First-principles data

When H interstitial in amorphous In-W-O (In:W = 14:1) (mean over sites) is calculated with HSE (remark: a learned potential made the glass; not checked against measurements; some of its traps are shallow in r2SCAN, and may ionise in a larger cell), the total energy of the O–H configuration with two electrons trapped nearby minus that of the hydride, both at charge -1 is -0.64 eV.